Simulation summary

r²SCAN gives MgTiCu2 (P4/nmm, No. 129) a density of 5.62 g/cm^3, an E_compound − E_competing phases of 49 meV per atom, an atomization energy per atom of 3.62 eV/atom and a DOS at the Fermi level of 0.37 per eV per atom.
r2SCAN+rVV10 gives Ag6Ge (P6_3/m, No. 176) a density of 10.07 g/cm^3, an E_compound − E_competing phases of 69 meV per atom, an atomization energy per atom of 3.23 eV/atom and a DOS at the Fermi level of 0.27 per eV per atom.